First-principles data

## Janus SnSSe [P3m1, trigonal], 2D sheet, 2 ML
PBE+D3(BJ) results
energy of cleavage: 0.36 J/m^2

## trigonal ReSSe [P-3m1, trigonal], 2D sheet, 4 ML
PBE+D3(BJ) results
energy of cleavage: 0.78 J/m^2

## bulk Janus 3R-MoSSe, 2D sheet, 3 ML
LDA results
energy of cleavage: 0.37 J/m^2

## alpha-tin(II) oxide [P4/nmm, tetragonal], 2D sheet, 1-layer-thick film
PBE+D3 results
energy of cleavage: 0.40 J/m^2

## trigonal ordered GaTe0.5Se0.5 [P3m1, trigonal], 2D sheet, 3 ML
PBE+D3(BJ) results
energy of cleavage: 0.32 J/m^2

## monoclinic In6Se5S [Cm, monoclinic], 2D sheet, 2 ML
PBE+D3(BJ) results
energy of cleavage: 0.32 J/m^2

## 2H-NbS2 [P63/mmc], sheet, 3 layers
PBE+D3(BJ) results
energy of cleavage: 0.55 J/m^2

## monoclinic ScSbSeTe2 [Cm, monoclinic], 2D sheet, 2 ML
PBE+D3(BJ) results
energy of cleavage: 0.44 J/m^2

## BiAsSeTe2 [R3m], sheet, 3 layers
PBE+D3(BJ) results
energy of cleavage: 0.48 J/m^2

## rhombohedral BiAsSe2Te [R3m, rhombohedral], 2D sheet, 2 ML
PBE+D3(BJ) results
energy of cleavage: 0.44 J/m^2

## monoclinic Hf2ZrSe6 [C2/m, monoclinic], 2D sheet, 3 ML
PBE+D3(BJ) results
energy of cleavage: 0.47 J/m^2

## trigonal ordered HfS0.5Se1.5 [P-3m1, trigonal], 2D sheet, 1-layer-thick film
PBE+D3(BJ) results
energy of cleavage: 0.41 J/m^2